First-principles data

r2SCAN on HSE06 geometries run on m-HfO2, Fe(i), charge 0, spin 1, about C1 symmetry, nucleus: O with 1 Fe at 2.04 Å and 4 Hf at 2.16 to 2.32 Å, 2.04 Å from the atom with the most spin finished: e²qQ/h for ¹⁷O = -2.18 MHz, Voronoi spin population of the atom = 0.003 electrons
r2SCAN+rVV10 run on initially bare RuAl(110), after adsorbing 16.0 O per nm², 1.00 nm² cell (remark: a rebuilt layer, which a real surface needn't reach; r2SCAN+rVV10's magnetism here may be an artefact) finished: mean q_Bader of added O (bound to 3 Al, at least one of them > 0.6 Å above the O) = -1.75 e, ⟨d(O–Al)⟩ for added O with 3-fold Al coordination and at least one bonded Al more than 0.6 Å above it = 1.808 angstrom
PBEsol ΔSCF on r2SCAN+rVV10 geometries run on α-cristobalite SiO2(101) with 4.9 single silanols per nm², C atom (in a molecule with no bond to the surface; bonded to 3 H and C; one of 3 alike) of intact adsorbed tBuCOOH, coverage 0.61 per nm² (remark: not checked against measurements) finished: core-level C 1s binding-energy shift (relative to C bonded to 3 H and C in gaseous tBuCOOH) = -0.15 eV
PBEsol ΔSCF on r2SCAN+rVV10 geometries run on clean NiAl(110), F atom (bonded to Mo; F-Mo 1.85 Å) of intact adsorbed MoF6, adsorption density 1.08 nm⁻² (remark: its lab check passed, but had no case like this; partly dissociated, with a bond stretched by over 18%) finished: Fermi-referenced F 1s XPS binding energy calibrated to a single measured peak = 683.99 eV
hybrid DFT (HSE06) run on GaAs, V(Ga), charge 0, spin 3/2, about C3v symmetry, nucleus: Ga with 4 As at 2.45 to 2.47 Å, 4.63 Å from the atom with the most spin, mean of 6 alike finished: Voronoi spin population of the atom = 0.023 electrons, integrated s spin density inside the atomic PAW sphere = -0.002 electrons, site-projected net spin of p character (PAW sphere) = 0.013 electrons, d-orbital spin population in the atom's PAW sphere = 0.008 electrons
DFT (r2SCAN) run on Zn-doped InAs (F-43m, 2.8×10²⁰ cm⁻³, 1.56% of In sites substituted), non-SOC calculation, ordered array of charge-neutral dopants, undoped r2SCAN+rVV10 cell parameters (remark: the same calculation in HSE06 missed its lab check) finished: calculated E_g(charged) − E_g(neutral) for the undoped host with as many holes in jellium = 0.005 eV, optical gap widening in a charged cell of the undoped host with as many holes and a uniform negative background = 0.252 eV, hole optical effective mass (undoped host, same hole concentration, jellium background) = 0.470 m_0, unscreened ħω_p (undoped host, same hole concentration in jellium) = 0.903 eV
harmonic transition-state theory on RPBE//rev-vdW-DF2 run on Mo(NH3)Cl2* → Mo(NH2)Cl2* + H* on the Mo/N-terminated β-Mo2N(001) surface (remark: a much lower path may exist) finished: log10(k_1/s⁻¹), forward step, T = 200 °C = -2.1, log10(k_1/s⁻¹), forward step, T = 300 °C = 0.4, log10(k_1/s⁻¹), forward step, T = 400 °C = 2.2, common logarithm of the rate constant of the back reaction in s⁻¹ per site, at 300 °C and unit coverages = -1.5
DFT (PBEsol) run on polar o-Hf0.5Zr0.5O2 co-doped with cation-site Ga (3.12%) and anion-site F (1.56%), stress-free, one SQS (Zr16Hf15GaO63F), homogeneous switching, polar layers become spacers and spacers become polar (remark: the same calculation in r2SCAN+rVV10 missed its lab check; another path to the same state is lower; real films switch at far lower fields) finished: intrinsic coercive field for forward switching, from the steepest slope of the energy path = 15.7 MV/cm, intrinsic switching field from the maximum slope of the energy path, backward = 14.3 MV/cm
transition-state theory on rev-vdW-DF2//r2SCAN+rVV10 run on bare W(110) slab, reaction AlMe3 → C3H8Al* + H* (by C-H scission; AlMe3 = trimethylaluminium) at a full inhibitor layer of butanethiol (bound by BuSH → C4H9* + S* + ½ H2; 2.7 per nm²), 1.48 nm² surface unit cell, gas-phase pressure of 10 Pa (remark: not checked against measurements; the inhibitors move aside, over an unknown barrier; with estimated vibrations) finished: Arrhenius activation energy of the reaction from the adsorbed state at 250 °C = 1.29 eV, log k (base 10, k in s⁻¹) for the surface reaction from the adsorbed state at 250 °C = 0.7, log10 of the reactive sticking probability at 250 °C = -10.4
PBE0-D3(BJ)//ωB97X-D3(BJ) run on gaseous Ta(NtBu)(OH), name: (tert-butylimido)(hydroxo)tantalum (remark: not checked against measurements) finished: VIE = 6.62 eV, IP_ad = 6.49 eV, EA (vertical) = 0.64 eV, EA_ad = 0.82 eV, anion vertical detachment energy = 1.32 eV
r2SCAN ΔSCF on r2SCAN+rVV10 geometries run on amorphous Ta2O5 with 4.7 OH per nm² (remark: its lab check passed, but had no case like this; one small patch, and a learned potential made the glass; the surface is metastable, as it has a lower form; its calibration, in a metal, may not carry over) finished: Ta 4f7/2 binding energy (interior line, about 6 Å deep, referenced to the vacuum level, calibrated to one measured line) = 31.09 eV
r2SCAN+rVV10//rev-vdW-DF2 run on decomposition CH2CH* → C2H2* + H* over Al-terminated γ-TiAl(110) (remark: not checked against measurements; the slab's lower magnetic state isn't used) finished: reaction energy with each species adsorbed separately = -0.69 eV
r2SCAN+rVV10 run on hydroxylated monoclinic ZrO2(-111), with 4.5 bridging OH per nm², after adsorbing 6.0 HF per nm², 1.33 nm² cell (remark: a rebuilt layer, which a real surface needn't reach) finished: avg. Bader partial charge prior to modification, surface Zr binding 2 added F = 2.67 e, q_Zr from Bader analysis, averaged over surface Zr with 2 bonded added F, after modification = 2.72 e, d_bb(Zr–O), mean over intact back bonds, before modification, surface Zr bonded to 2 added F = 2.155 angstrom, avg. Zr-O back bond length, modified surface, intact bonds, surface Zr with 2 added F = 2.151 angstrom
rev-vdW-DF2 run on reaction Ru(cyclo[C(CHCH3)CHCHCHCH])(EtCp)* → Ru(EtCp)* + cyclo[C(CHCH3)CHCHCHCH]* on Ru(0001) (remark: this method missed its lab check) finished: forward activation barrier from the adsorbed reactant = 0.10 eV
scalar-relativistic ωB97M-V run on an isolated pair of neutral Sn and Os atoms, lowest electronic state found, head-on collision, by centre-of-mass energy (remark: not checked against measurements) finished: internuclear separation at closest approach for E = 300 eV = 0.995 angstrom, internuclear separation at closest approach for E = 1000 eV = 0.748 angstrom, internuclear separation at closest approach for E = 3000 eV = 0.552 angstrom
HSE06-D3//r2SCAN+rVV10 run on SiH4 adsorbate on a GaN(10-10) slab whose top Ga each carry one F and whose top N each carry one H, adsorbed as the whole molecule, 1.01 per square nanometre (remark: not checked against measurements) finished: E_ad (negative values indicate attraction to the surface) = -0.36 eV
DD-PBE0 on HSE06 geometries run on Si2N2O (space group Cmc2_1, no. 36), (V(Si)–V(O)) defect complex, net charge 0, spin quantum number 1, approx. C1 local symmetry (remark: the ground state is unsure) finished: spin population summed over all N atoms = 1.93 electrons, spin population summed over all O atoms = 0.02 electrons, spin population summed over all Si atoms = 0.05 electrons
LAK on r2SCAN geometries run on amorphous indium gallium zinc oxide with an atomic ratio of In:Ga:Zn = 5:1:6, In atom (bonded to 5 O; 3.08 Å from the defect) at interstitial H (charge -1; as a hydroxyl; nearest metals In at 2.6 Å, In at 2.7 Å, In at 2.7 Å, Zn at 2.8 Å and Ga at 2.9 Å) (remark: such values missed their lab check, which had only other elements; a learned potential made the glass; metals trap two of the electrons, and in HSE06 such forms are almost never as stable as charge +1; includes a lasting rearrangement of the glass) finished: QCC C_Q for In-115 = 287 MHz
PW6B95-D3(BJ)//ωB97X-D3(BJ) run on an intermediate of the gas-phase ligand exchange Hf(N(CH3)2)4 + AlH3 → HfH(N(CH3)2)3 + AlH2(N(CH3)2), singlet, with both the old and the new bonds (remark: not checked against measurements) finished: enthalpy relative to the separated reactants at 298 K = -170.4 kJ/mol
HSE06+rVV10 on r2SCAN+rVV10 geometries run on one cobalt atom on an unsupported 1T-HfSe2 monolayer with two selenium vacancies, one on each side, at the closest possible distance (remark: the same calculation in r2SCAN+rVV10 missed its lab check; may not be converged; the empty opening is metastable) finished: adsorption energy at the most stable site, relative to the isolated atom (positive = bound) = 3.61 eV, ΔE_TS for atom permeation, referenced to the gas-phase atom = -2.54 eV, energy change from an adatom on the pristine sheet to the most stable site = -0.97 eV, energy of the penetration transition state referenced to the adatom on the pristine sheet = 0.10 eV
HSE06-D3(BJ) on r2SCAN+rVV10 geometries run on complex of one HF molecule with a free-standing hexagonal BN monolayer whose pore (one missing six-atom ring) is lined by 6 H atoms, one per rim atom (remark: r2SCAN+rVV10 missed its lab check on the few such cases measured; partly strain, at r2SCAN+rVV10's lattice constant) finished: energy at the top of the permeation barrier, measured from the gas-phase level = 0.66 eV, permeation barrier height E(TS) − E(physisorbed) = 0.91 eV
DFT (r2SCAN) run on Ge, N(Ge), at the measured lattice, charge -1, C3v symmetry, local vibrational mode: the only one, 2-fold degenerate (remark: may depend on the cell's size and k-points) finished: ν_harm(¹⁵N) − ν_harm(¹⁴N) for isotopic substitution of the defect N = -17.4 cm-1
scalar-relativistic r2SCAN run on an isolated pair of neutral B and Nb atoms, lowest electronic state found, relative to the separate atoms (remark: not checked against measurements) finished: interaction energy at a separation of 1.5 Å = -0.299 eV, interaction energy at a separation of 1.6 Å = -1.589 eV
PW6B95-D3(BJ)//ωB97X-D3(BJ) run on gas-phase addition of BCl3 to MoOCl4 to form Mo(BCl2O)Cl5 (remark: not checked against measurements) finished: H(products) − H(reactants) at 298 K = 18.5 kJ/mol